DFT results

With DFT-LDA, we obtain for Ba2AuO2F (R-3m) (on the lattice of Ba2AgO2F) a calculated minimum direct band gap of 2.375 eV.